{"formula": "tetragonal ScMg₂Ga₃", "sg": "No. 123", "xc": "DFT-r2SCAN", "magnitude of the Mg quadrupole coupling constant [MHz]": 0.782, "highest Mg NQR frequency [MHz]": 0.235}
{"formula": "Sr2ZnReO6", "sg": "I4/m", "xc": "DFT-r2SCAN", "magnitude of the Zn quadrupole coupling constant [MHz]": 2.47, "highest Zn NQR frequency [MHz]": 0.703, "electric field gradient V_zz at Re [×10²¹ V/m²]": 16.2, "rhenium electric field gradient (EFG) asymmetry parameter": 0.53, "magnitude of the Re quadrupole coupling constant [MHz]": 758, "highest Re NQR frequency [MHz]": 217}
{"formula": "tetragonal ZnIn₂", "sg": "No. 140", "xc": "DFT-r2SCAN", "magnitude of the In quadrupole coupling constant [MHz]": 21.6, "highest In NQR frequency [MHz]": 3.47}
{"formula": "tetragonal Ti₂NbRu₃", "sg": "No. 123", "xc": "DFT-r2SCAN", "magnitude of the Nb quadrupole coupling constant [MHz]": 13.6, "highest Nb NQR frequency [MHz]": 2.26}